Simulation summary

Calculations on rhombohedral B₂Ga₃P₃Sb₂ in R3m, No. 160 (under biaxial strain of +1% in the (0001) plane) with DFT (PBEsol) yield a calculated band gap of 0.0 eV.
With r2SCAN meta-GGA, we obtain for PtGe2 in Pnnm a calculated band gap of 0.0 eV. Experimentally, it has a band gap of 0 eV (metallic, no gap).
With r2SCAN meta-GGA, we obtain for RbK2I3 in P-3m1 a calculated band gap of 4.5 eV.
With r2SCAN+rVV10, we obtain for rhombohedral Ga₂In₂S₃Se in R3m, No. 160 a calculated band gap of 1.2 eV.
Calculations on tetragonal HgMn₄SeTe₄ in I4̄, No. 82 (lattice fixed to that of Cd₄HgSeTe₄) with PBEsol+DMFT yield a calculated band gap of 1.5 eV.
With HSE06 hybrid DFT, we obtain for hexagonal As₂BaTi in P6₃/mmc, No. 194 (under biaxial strain of +1.2% in the (0001) plane) a calculated band gap of 0.0 eV.
Calculations on tetragonal SbSc₂Te in P4/mmm, No. 123 with HISS yield a calculated band gap of 0.0 eV.
With HSE06 hybrid DFT, we obtain for Mg2PdO4 in Cmmm a calculated band gap of 3.5 eV.